Q: What does HSE06 hybrid DFT give for ReSnS₄ [C2/m] (lattice fixed to that of SnReSe₄)?
A: The maximum site-projected spin moment is 2.091 μ_B.

Q: What does DFT (PBEsol) give for RuSn₂HfBa₄O₁₂ [R3̄m] (remark: doubtful)?
A: The m_e* is 4.06 m₀.